Calculated properties

formula; space group; case; method; result
Heusler Co2FeSi; -; (001) biaxial strain, ε = +2.25%; HSE06 hybrid DFT; lowest optical phonon at the zone centre (negative if imaginary) 234.5 cm⁻¹
Ti4LiAg intermetallic; P4/mmm, no. 123; -; DFT (PBEsol); "lowest optical phonon at the zone centre (negative if imaginary) 67.77 cm⁻¹; resistivity from phonons at 300 K (in the basal plane) 39.54 μΩ cm; resistivity from phonons at 300 K (along c) 35.06 μΩ cm; electron-phonon coupling constant λ 0.324; electrons' mean free path at 300 K 5.966 nm"
NiW3B4 (nickel tungsten boride); Cm, no. 8; strained +5.4% in shear between [100] and [010]; DFT (PBEsol); lowest optical phonon at the zone centre (negative if imaginary) 96.01 cm⁻¹
NaAlI4 (sodium aluminum iodide); I-4, no. 82; -; DFT-LDA; lowest optical phonon at the zone centre (negative if imaginary) 23.50 cm⁻¹
Ga3PAs2; Imm2; -; DFT (PBEsol); lowest optical phonon at the zone centre (negative if imaginary) 75.84 cm⁻¹
CGe2Si5; P3m1, no. 156; strained +0.75% in shear between [11-20] and [1-100]; DFT (PBEsol); lowest optical phonon at the zone centre (negative if imaginary) 68.68 cm⁻¹
BaRhCoSb2 (barium rhodium cobalt antimonide); I-4m2, no. 119; -; HSE06 hybrid DFT; lowest optical phonon at the zone centre (negative if imaginary) 54.26 cm⁻¹
Rb2PtSe2 (rubidium platinum selenide); Immm, no. 71; (100) biaxial strain, ε = +2.4%; PET-OMat-S (machine-learned potential); lowest optical phonon at the zone centre (negative if imaginary) 40.19 cm⁻¹
AgIn5S4Se4; P-42m; -; PET-OMat-S (machine-learned potential); "lowest optical phonon at the zone centre (negative if imaginary) 32.37 cm⁻¹; mean lattice thermal conductivity at 300 K 1.660 W/(m K); lattice thermal conductivity across the c axis at 300 K 2.004 W/(m K); lattice thermal conductivity along the c axis at 300 K 0.970 W/(m K); mean lattice thermal conductivity at 300 K with a single isotope of each element 1.668 W/(m K)"
CaMgSe2; R-3m; -; PET-MAD-S 1.6 (machine-learned potential); lowest optical phonon at the zone centre (negative if imaginary) 120.1 cm⁻¹
CaMg2H6 (calcium magnesium hydride); P4/mmm, no. 123; +2.4% biaxial strain parallel to (110), zero out-of-plane strain; DFT (PBEsol); "lowest optical phonon at the zone centre (negative if imaginary) 121.7 cm⁻¹; mean electronic relative permittivity 4.020; long-wavelength refractive index (mean over directions) 2.005"
CN2O2Y2; P-3m1, no. 164; strained +6.75% in shear between [11-20] and [1-100]; r2SCAN meta-GGA; "lowest optical phonon at the zone centre (negative if imaginary) 119.0 cm⁻¹; mean electronic relative permittivity 3.807; long-wavelength refractive index (mean over directions) 1.951"